When a Si dangling bond (three C back bonds) near the interface of SiO$_2$ with the polar faces of 4H-SiC (0.8 Å into the 4H-SiC from interface 1, the Si face, (0001), of 4H-SiC against SiO2, total charge 0, reaction: Si-H + HCl → Si-Cl + H2) is calculated with r²SCAN (remark: one path at one site in one model; not checked against measurements), the forward energy barrier is 1.43 eV, the reverse barrier is 1.22 eV and the energy of reaction (final minus initial state) is 0.20 eV.

We ran r²SCAN on an oxygen vacancy close to the Si(001)–SiO$_2$ interface in structural model 2 (1.4 Å into the Si from interface 1, total charge +1, reaction: Si-H-Si → Si-Si + H on a nearby anion) (remark: one path at one site in one model; not checked against measurements) and found that its forward energy barrier is 1.69 eV, its reverse barrier is 1.03 eV and its energy of reaction (final minus initial state) is 0.66 eV.

We ran r²SCAN+rVV10 on vacant O site near the boundary between non-crystalline SiO$_2$ and non-crystalline InGaZnO$_4$ (model 2) (1.8 Å into the amorphous SiO2 from interface 1, total charge 0, reaction: Si-Si + HCl → Si-Cl + H-Si) (remark: one path at one site in one model; may include a change elsewhere in the stack; not checked against measurements) and found that its forward energy barrier is 0.34 eV, its reverse barrier is 3.58 eV and its energy of reaction (final minus initial state) is -3.24 eV.

When silicon dangling bond with two Si neighbors and one O neighbor, near the interface of a HfO$_2$/SiO$_2$ bilayer on Si(001) (0.5 Å into the Si from interface 4, the lower (001) face of Si against SiO2, total charge +1, reaction: Si-H + H on an anion → bare Si + H2) is calculated with r²SCAN (remark: one path at one site in one model; the reactants have a lower arrangement; the same calculation in HSE06 missed its lab check), the forward energy barrier is 0.75 eV and the energy of reaction (final minus initial state) is 0.15 eV.